First-principles data

Task: estimate the GAM result for Ir2ZnAl (Pm-3m) (remark: doubtful).
Answer: density of electronic states g(E) within roughly 0.4 eV on either side of the Fermi level 0.290 states/eV per atom

Q: What does r2SCAN give for μ-Co6Ta7 (under uniaxial strain of +3% in the [0001] direction, other dimensions fixed)?
A: The density of electronic states g(E) within roughly 0.4 eV on either side of the Fermi level is 1.061 states/eV per atom and the stress along the uniaxial loading direction (positive for tension) is 11.56 GPa.